Calculated properties

| formula | symmetry | system | functional | result |
|---|---|---|---|---|
| LaPt2In7 | I4/mmm | - | r²SCAN | mean atomic volume 23.7 A^3/atom |
| TaVMoIr | F4̄3m | - | r²SCAN | shear elastic modulus 112 GPa; Young's modulus E 294 GPa; Poisson's ratio σ 0.31; mass density 14.2 g/cc; hydrostatic bulk modulus 255 GPa; elastic anisotropy index Aᵁ 0.04 |
| CsRbFe₂Br₈ | P1̄ | - | r²SCAN+U+rVV10 | separation of the two highest valence bands in the VBM spin channel 0.00 eV |
| Ti₅NbFe₄ | P4/mmm | - | r²SCAN | imaginary part of the interband dielectric function at 3 eV 31; imaginary part of the interband dielectric function at 5 eV 11 |
| Sr₃CeS₇ | Imm2 | - | r²SCAN+rVV10 | energy above the convex hull 3 meV atom⁻¹; atomisation energy per atom 4.81 eV per atom; mass density 3.79 g/cc |
| K2Li2NpO4 | C2/m | - | r²SCAN+U | electron occupation of the 2p subshell per oxygen atom 5.0; occupied O 2p band center relative to the valence band maximum -3.01 eV |
| PbPtTiO₆ | P3̄1c | - | r²SCAN shifted to the HSE06 gap | calculated energy difference ΔE (absorption onset minus band gap) 0.17 eV; direct optical absorption onset E_onset at 10 μm⁻¹ 2.26 eV; direct contribution to the absorption coefficient at 589 nm 3.6 per μm; η_max of an ideal 0.5 μm thick solar cell (direct transitions only) 23.3 % |
| YMgAl2 | P4/mmm | - | r²SCAN | mean atomic volume 20.8 A^3/atom |
| K₂AsP₂ | Fmmm | - | r²SCAN+rVV10 | energy above the convex hull 15 meV atom⁻¹; atomisation energy per atom 2.94 eV per atom; mass density 2.47 g/cc |
| La₂IrSn | P2₁/m | 119Sn nuclear gamma resonance (NGR) spectrum | r²SCAN | Sn Mössbauer shift δ (w.r.t. CaSnO₃ or SnO₂) 2.03 mm/s; electric quadrupole splitting at the tin nucleus -1.56 mm/s; electric field gradient Vzz at Sn 18.3 ×10²¹ V/m²; asymmetry parameter of the electric field gradient at Sn 0.45 |
| ScAgBi₂ | P4/nmm | - | r²SCAN+rVV10 | free-carrier plasma energy without interband screening 4.73 eV; smallest eigenvalue of the unscreened plasma frequency tensor 3.27 eV; position of the lowest plasmon resonance 13.72 eV; localized surface plasmon resonance quality factor −ε1/ε2 at 633 nm 0.16; opaque-surface solar absorptance α_sol 37 %; visible light transmission (VLT) through a 10 nm film 19 % |
| ErPtSi | Pnma | - | r²SCAN | formation energy per atom -1.31 eV per atom |
| Sr₂TiWO₆ | P1̄ | - | r²SCAN+U | bulk modulus 182 GPa |
| Sr2Cu3InSn4 | P-4m2 | - | r²SCAN | calculated Eg (with SOC) 0.00 eV |
| Ba₆SnO₂ | C2/m | - | r²SCAN+rVV10 | magnetization 0.053 T; spin polarization at the Fermi level 1 % |
| ordered MgGa₀.₅Al₀.₅ | P2₁/m | - | r²SCAN | formation energy per atom -0.05 eV per atom |
| Pt₂Cu₅Au₂ | C2/m | - | r²SCAN | mean atomic volume 13.7 A^3/atom |
| Rb₃CeAc₂O₆ | C2/m | - | r²SCAN+U | magnetic moment at the Ce site 0.93 μB |
| Fr₄ZnAs₂ | R3̄m | - | r²SCAN+rVV10 | basal-plane hole effective mass 1.1 m_0; hole effective mass along the c axis 1.2 m_0 |
| Ca₂Ir₂GaAl | Ibam | - | r²SCAN | formation energy per atom -0.68 eV per atom |
| Mg₂Ag₄Zn | Cmmm | - | r²SCAN | mean Bader charge on magnesium atoms 1.52 e; mean Bader charge on silver atoms -0.75 e; mean Bader charge on zinc atoms -0.02 e |
| Tb₂Nb₃Ge₄ | Pnma | - | r²SCAN | Fermi-level DOS projected onto Tb 5d orbitals (per eV per Tb atom) 0.24; Fermi-level DOS projected onto Nb 4d orbitals (per eV per Nb atom) 0.63; Fermi-level DOS projected onto Ge 4s orbitals (per eV per Ge atom) 0.005; Fermi-level DOS projected onto Ge 4p orbitals (per eV per Ge atom) 0.094 |
| C6H11Cl2N3O10 | P-1 | - | r²SCAN+rVV10 | formation energy per atom -0.30 eV per atom |
| La₂ZnGe₆ | Cmce | - | r²SCAN | average Bader volume per La atom 22.5 Å3; average Bader volume per Zn atom 15.4 Å3; average Bader volume per Ge atom 22.7 Å3 |